zincblende SeZn, H_Se, charge +1, H relaxed off the site, no free-carrier scattering, 1e20 defects/cm³ | r²SCAN + T-matrix and Boltzmann transport (remark: this method missed its lab check on dopants that give free carriers; the defect's scattering is probably a little low) | average inverse phonon lifetime due to defects at 0.5 THz: 0.30 ns⁻¹ | average inverse phonon lifetime due to defects at 1 THz: 7.9 ns⁻¹ | average inverse phonon lifetime due to defects at 1.5 THz: 64 ns⁻¹ | average inverse phonon lifetime due to defects at 2 THz: 69 ns⁻¹ | average inverse phonon lifetime due to defects at 3 THz: 72 ns⁻¹
zincblende InP [F4̄3m], Cuᵢ, charge +1, no free-carrier scattering, 1e20 defects/cm³ | HSE06 (partly with r²SCAN force constants) + T-matrix and Boltzmann transport (remark: the same calculation in r2SCAN missed its lab check on dopants that give free carriers; the defect's scattering is probably a little low; rough, as it relaxed to another structure than r2SCAN's; that move may be an artifact of one k-point) | average inverse phonon lifetime due to defects at 0.5 THz: 0.026 ns⁻¹ | average inverse phonon lifetime due to defects at 1 THz: 1.7 ns⁻¹ | average inverse phonon lifetime due to defects at 1.5 THz: 110 ns⁻¹ | average inverse phonon lifetime due to defects at 2 THz: 52 ns⁻¹ | average inverse phonon lifetime due to defects at 3 THz: 21 ns⁻¹
rhombohedral GaInO₄Zn [R3m], Sr_Ga, ordered model, charge -1, no free-carrier scattering, 1e20 defects/cm³ | HSE06 (partly with r²SCAN force constants) + T-matrix and Boltzmann transport (remark: the same calculation in r2SCAN missed its lab check on dopants that give free carriers; the defect's scattering is probably a little low; the real, disordered material conducts heat much less well) | average inverse phonon lifetime due to defects at 0.5 THz: 0.022 ns⁻¹ | average inverse phonon lifetime due to defects at 1 THz: 0.41 ns⁻¹ | average inverse phonon lifetime due to defects at 1.5 THz: 3.3 ns⁻¹ | average inverse phonon lifetime due to defects at 2 THz: 64 ns⁻¹ | average inverse phonon lifetime due to defects at 3 THz: 73 ns⁻¹ | average inverse phonon lifetime due to defects at 4 THz: 73 ns⁻¹
4H-CSi, Fᵢ, 4H polytype, charge +1, no free-carrier scattering, 1e20 defects/cm³ | r²SCAN + T-matrix and Boltzmann transport (remark: this method missed its lab check on dopants that give free carriers; the defect's scattering is probably a little low; rough, as an atom is too loosely held to be harmonic) | average inverse phonon lifetime due to defects at 2 THz: 27 ns⁻¹ | average inverse phonon lifetime due to defects at 3 THz: 0.70 ns⁻¹ | average inverse phonon lifetime due to defects at 4 THz: 3.3 ns⁻¹ | average inverse phonon lifetime due to defects at 6 THz: 41 ns⁻¹ | average inverse phonon lifetime due to defects at 8 THz: 80 ns⁻¹ | average inverse phonon lifetime due to defects at 12 THz: 62 ns⁻¹